Computed values

DFT-LDA predicts that NaBiTe$_{2}$ (No. 141) (+6.75% shear deformation between [110] and [001]) (remark: doubtful: the cells may differ in a second way, such as a distortion that only some of them made, so their differences needn't come from the stated change) has an elastic strain energy of 4.571 meV/atom and a shear stress component of 0.782 GPa.
DFT (PBE) gives HfPtSi (No. 216) (pressurized to 16 GPa) a cell parameter a of 5.942 Å, a density of 12.72 g cm⁻³ and a mean nearest-neighbour (NN) spacing of 2.573 Å.
optB88-vdW gives tin triphosphide (No. 166) a mean density of states in a window of roughly ±0.2 eV centred on E$_{F}$ of 0.236 states/eV per atom.
PBE+D3(BJ) predicts that W$_{2}$Se$_{3}$S (No. 8) ((100) in-plane biaxial strain of +3%) has a directionally averaged hole effective mass (harmonic mean) of 0.653 m0, an elastic strain energy of 24.68 meV/atom and a direction-averaged in-plane stress σ$_{ip}$ (positive for tension) of 6.619 GPa.
DFT (PBEsol) gives a 2D slab of vanadium disulfide (uniaxial strain ε$_{yy}$ = -1.5%, y in-plane and ⊥ shortest lattice vector) a work function of 6.0 eV.
DFT (PBEsol) gives TaLuS2 (P-6m2) (remark: without LO-TO splitting) a top zone-centre optical mode of 414 cm-1.
DFT (r2SCAN) predicts that GaAl2As3 (P3m1) (+1% biaxial strain in the (0001) plane) has a volume per atom of 23 Å³ per atom.
DFT-LDA gives FeCoPtPd (No. 47) a total magnetic moment per atom of 1.4 μ_B/atom.
DFT (PBEsol) gives MoSiC$_{2}$ (No. 156) ((10$\bar{1}$0) in-plane biaxial strain of +2%) a computed bandgap of 0.0 eV.
DFT (r2SCAN) gives Cs$_{2}$TeBrF$_{6}$ (No. 225) a volume per atom of 25 Å³ per atom.
TPSS predicts that WO3 (P4/nmm) (remark: doubtful: it includes the strain energy of another functional's geometry) has a ΔE relative to Pbca of 2.06 meV/atom.
DFT (PBE) predicts that a sheet of PbTiBr6 (+3.2% uniaxial strain along a shortest lattice vector, other dimensions held) has an ionization potential (IP) of 6.6 eV.
PBE0 predicts that Mg$_{2}$Hg$_{2}$SeTe$_{3}$ (No. 25) (at the lattice parameters of Cd$_{2}$Hg$_{2}$SeTe$_{3}$) has a computed lowest direct bandgap of 1.732 eV.
optB86b-vdW predicts that HfVN$_{2}$ (No. 156) (remark: doubtful: it includes the strain energy of another functional's geometry) has an E$_{f}$ of -1.5 eV per atom.
DFT-LDA predicts that Mg2GeO4 (Fd-3m) (+1% biaxial strain in the (110) plane) (remark: doubtful) has a directionally averaged hole effective mass (harmonic mean) of 0.955 m0.
LAK predicts that GeTiO4 (Cmmm) has a volume per atom of 10 Å³ per atom.